crystal & symmetry & case & method & ρλ along the c-axis [10⁻¹⁶ Ω m²] \\
\hline
Ru2Pt & P-3m1 & on the lattice of Ru2Co & GGA-PBE & 8.089 \\
Hf2TaC2N & P-3m1, No. 164 & - & GGA-PBEsol & 16.65 \\